Simulation summary

[r²SCAN ΔSCF on r²SCAN+rVV10 geometries] wurtzite ZnO(10-10) fluorinated to 11.9 F/nm², surface Zn atom (bonded to 2 F and 3 O; 1.3 Å below the adsorbate-free surface's top heavy atom) beside reacted XeF2 (split into FXe (on O) and F (on Zn)), θ = 0.75 nm⁻² (remark: its lab check passed, but had no case like this; the surface is metastable, as it has a lower form; its calibration, in a metal, may not carry over; other products may be lower): Zn 2p3/2 core-level binding energy (CLBE, from the surface's pre-adsorption vacuum level, aligned to one measured peak) = 1028.43 eV